[HISS] N vacancy with added H and F near the interface of Si3N4 on the polar faces of GaN, 1.4 Å deep in GaN, interface 1, Ga-face (0001) GaN/Si₃N₄ (remark: one site in one model; not checked against measurements): reaction energy for passivation exchanging atoms with gas-phase H₂ and F₂, Fermi level at mid-gap of GaN, exothermic negative = -4.55 eV, passivation reaction energy (negative if exothermic) from HF (Fermi level at mid-gap of GaN) = -1.51 eV